Relaxed structures from a DFT study of Si2H6 adsorbed on bare hexagonal La2O3(0001)

They can include metastable forms and reference structures, such as a clean host or a free molecule. Learned potentials proposed many of the starting structures, and made any amorphous part.

A slab (H6La36O54Si2), relaxed in r2SCAN+rVV10 with the first 45 atoms held:
98
Lattice="11.7859 0 0 -5.893 10.2069 0 0 0 31" pbc="T T F"
O 1.963 1.134 5
O 5.891 1.134 5
O 9.82 1.134 5
O -0.001 4.536 5
O 3.927 4.536 5
O 7.856 4.536 5
O -1.966 7.938 5
O 1.963 7.938 5
O 5.891 7.938 5
La -0.001 2.267 5.603
La 3.928 2.267 5.603
La 7.856 2.267 5.603
La -1.965 5.67 5.603
La 1.963 5.67 5.603
La 5.892 5.67 5.603
La -3.93 9.072 5.603
La -0.001 9.072 5.603
La 3.928 9.072 5.603
O 3.926 0 7.106
O 7.855 0 7.106
O 11.784 0 7.106
O 1.962 3.402 7.106
O 5.891 3.402 7.106
O 9.819 3.402 7.106
O -0.002 6.805 7.106
O 3.926 6.805 7.106
O 7.855 6.805 7.106
La 1.96 1.131 8.585
La 5.888 1.131 8.585
La 9.817 1.131 8.585
La -0.005 4.533 8.585
La 3.924 4.533 8.585
La 7.853 4.533 8.585
La -1.969 7.936 8.585
La 1.96 7.936 8.585
La 5.888 7.936 8.585
O -0.004 2.265 9.241
O 3.924 2.265 9.241
O 7.853 2.265 9.241
O -1.968 5.668 9.241
O 1.96 5.668 9.241
O 5.889 5.668 9.241
O -3.933 9.07 9.241
O -0.004 9.07 9.241
O 3.924 9.07 9.241
O 1.978 1.121 11.031
O 5.891 1.137 11.019
O 9.796 1.126 11.029
O -0.003 4.54 11.006
O 3.904 4.526 11.019
O 7.87 4.519 11.018
O -1.968 7.937 11.041
O 1.958 7.934 11.037
O 5.891 7.955 11.049
La -0.005 2.259 11.685
La 3.936 2.271 11.682
La 7.84 2.27 11.683
La -1.968 5.66 11.672
La 1.957 5.663 11.672
La 5.889 5.658 11.692
La -3.931 9.072 11.697
La -0.003 9.082 11.675
La 3.922 9.073 11.693
O 3.976 0.015 13.145
O 5.875 3.465 13.092
O 7.864 6.726 13.146
O 1.925 10.203 13.149
O -0.016 0.088 13.184
O -1.856 3.384 13.206
O 1.854 3.376 13.209
O -0.007 6.751 13.195
O 3.919 6.754 13.155
La 5.882 1.103 14.636
La -1.941 7.906 14.648
La 2.049 1.115 14.658
La 9.723 1.117 14.65
La -0.004 4.58 14.659
La 3.935 4.566 14.67
La 7.844 4.574 14.67
La 1.944 7.915 14.658
La 5.882 7.952 14.699
O 7.799 2.294 15.137
O -3.89 9.05 15.119
O 3.968 2.291 15.17
O 3.886 9.06 15.171
O -1.959 5.666 15.282
O 1.954 5.666 15.274
O 5.887 5.686 15.277
O -0.004 9.052 15.26
O 0.001 2.244 15.54
H 1.567 1.442 17.021
H 10.147 1.567 16.995
Si -0.033 1.616 17.134
H 5.985 8.488 17.224
Si 5.78 9.66 18.143
H -0.005 2.61 18.246
H 4.48 9.366 18.81
H -4.906 9.489 19.136

A slab (H6La36O54Si2), relaxed in r2SCAN+rVV10 with the first 45 atoms held:
98
Lattice="11.7859 0 0 -5.893 10.2069 0 0 0 31" pbc="T T F"
O 1.963 1.134 5
O 5.891 1.134 5
O 9.82 1.134 5
O -0.001 4.536 5
O 3.927 4.536 5
O 7.856 4.536 5
O -1.966 7.938 5
O 1.963 7.938 5
O 5.891 7.938 5
La -0.001 2.267 5.603
La 3.928 2.267 5.603
La 7.856 2.267 5.603
La -1.965 5.67 5.603
La 1.963 5.67 5.603
La 5.892 5.67 5.603
La -3.93 9.072 5.603
La -0.001 9.072 5.603
La 3.928 9.072 5.603
O 3.926 0 7.106
O 7.855 0 7.106
O 11.784 0 7.106
O 1.962 3.402 7.106
O 5.891 3.402 7.106
O 9.819 3.402 7.106
O -0.002 6.805 7.106
O 3.926 6.805 7.106
O 7.855 6.805 7.106
La 1.96 1.131 8.585
La 5.888 1.131 8.585
La 9.817 1.131 8.585
La -0.005 4.533 8.585
La 3.924 4.533 8.585
La 7.853 4.533 8.585
La -1.969 7.936 8.585
La 1.96 7.936 8.585
La 5.888 7.936 8.585
O -0.004 2.265 9.241
O 3.924 2.265 9.241
O 7.853 2.265 9.241
O -1.968 5.668 9.241
O 1.96 5.668 9.241
O 5.889 5.668 9.241
O -3.933 9.07 9.241
O -0.004 9.07 9.241
O 3.924 9.07 9.241
O 1.971 1.119 11.029
O 5.892 1.129 11.035
O 9.812 1.128 11.011
O -0.01 4.548 11.028
O 3.911 4.525 11.026
O 7.867 4.521 11.019
O -1.971 7.935 11.04
O 1.96 7.94 11.036
O 5.885 7.954 11.019
La -0.001 2.267 11.695
La 3.92 2.268 11.687
La 7.86 2.267 11.676
La -1.98 5.663 11.684
La 1.96 5.663 11.686
La 5.891 5.669 11.684
La -3.943 9.062 11.684
La -0.005 9.07 11.674
La 3.929 9.076 11.677
O 7.782 6.761 13.1
O 7.892 0.021 13.187
O -0.03 0.073 13.185
O -1.917 3.339 13.185
O 1.928 3.381 13.173
O 5.902 3.426 13.15
O 0 6.821 13.168
O 3.954 6.8 13.15
O -1.949 10.198 13.168
La -1.941 7.952 14.622
La 2.033 1.057 14.674
La 5.898 1.129 14.657
La 9.748 1.092 14.664
La 3.909 4.525 14.677
La 7.816 4.535 14.662
La -0.032 4.634 14.674
La 1.963 7.945 14.656
La 5.871 7.903 14.662
O 3.95 2.255 15.217
O 7.842 2.268 15.246
O -2.018 5.708 15.15
O 1.964 5.696 15.218
O -3.923 9.007 15.15
O 3.921 9.059 15.245
O 5.868 5.656 15.289
O 0.009 9.078 15.258
O 0.02 2.279 15.427
H 1.217 1.1 16.991
H -0.403 3.906 16.991
Si 0.359 2.475 17.096
H 9.513 0.955 17.535
H 1.554 3.165 17.703
Si 10.52 1.538 18.491
H 10.975 0.398 19.329
H 9.759 2.502 19.328

A slab (H6La36O54Si2), relaxed in r2SCAN+rVV10 with the first 45 atoms held:
98
Lattice="11.7859 0 0 -5.893 10.2069 0 0 0 31" pbc="T T F"
O 1.963 1.134 5
O 5.891 1.134 5
O 9.82 1.134 5
O -0.001 4.536 5
O 3.927 4.536 5
O 7.856 4.536 5
O -1.966 7.938 5
O 1.963 7.938 5
O 5.891 7.938 5
La -0.001 2.267 5.603
La 3.928 2.267 5.603
La 7.856 2.267 5.603
La -1.965 5.67 5.603
La 1.963 5.67 5.603
La 5.892 5.67 5.603
La -3.93 9.072 5.603
La -0.001 9.072 5.603
La 3.928 9.072 5.603
O 3.926 0 7.106
O 7.855 0 7.106
O 11.784 0 7.106
O 1.962 3.402 7.106
O 5.891 3.402 7.106
O 9.819 3.402 7.106
O -0.002 6.805 7.106
O 3.926 6.805 7.106
O 7.855 6.805 7.106
La 1.96 1.131 8.585
La 5.888 1.131 8.585
La 9.817 1.131 8.585
La -0.005 4.533 8.585
La 3.924 4.533 8.585
La 7.853 4.533 8.585
La -1.969 7.936 8.585
La 1.96 7.936 8.585
La 5.888 7.936 8.585
O -0.004 2.265 9.241
O 3.924 2.265 9.241
O 7.853 2.265 9.241
O -1.968 5.668 9.241
O 1.96 5.668 9.241
O 5.889 5.668 9.241
O -3.933 9.07 9.241
O -0.004 9.07 9.241
O 3.924 9.07 9.241
O 5.884 1.083 10.975
O 1.942 1.154 11.031
O -1.931 7.945 10.975
O 1.929 7.942 10.984
O 9.848 1.137 11.054
O 0.006 4.53 11.06
O 3.923 4.545 11.093
O 7.836 4.557 11.104
O 5.882 7.908 11.082
La 3.958 2.241 11.683
La 7.823 2.241 11.706
La -0.003 2.274 11.666
La -1.964 5.704 11.689
La 1.962 5.711 11.698
La 5.873 5.661 11.742
La -3.902 9.067 11.687
La -0.002 9.067 11.681
La 3.889 9.056 11.681
O 5.875 3.027 13.123
O 3.697 7.002 13.139
O 7.881 0.009 13.161
O 9.792 3.417 13.222
O -0.055 6.821 13.182
O -3.653 7.082 13.222
O -2.072 10.188 13.235
O 2.007 3.349 13.252
O -5.776 10.099 13.283
O 5.891 5.627 14.244
La 1.975 1.229 14.633
La 5.814 7.937 14.613
La 9.816 1.133 14.688
La 5.898 1.159 14.737
La -0.003 4.517 14.671
La 3.872 4.484 14.702
La 7.93 4.502 14.714
La -1.893 7.873 14.695
La 1.986 7.941 14.719
O -0.002 2.259 15.263
O 3.902 2.27 15.345
O 7.895 2.263 15.332
O -1.912 5.636 15.313
O 1.945 5.648 15.252
O 0.012 9.074 15.267
O 3.946 9.09 15.308
O -3.95 9.104 15.727
H 4.717 6.321 16.619
H 5.911 4.399 16.692
Si 6.107 5.87 17.131
Si -4.005 9.304 17.352
H 2.109 0.561 17.603
H 6.46 8.942 17.927
H -2.919 8.541 18.024
H 5.761 5.721 18.588
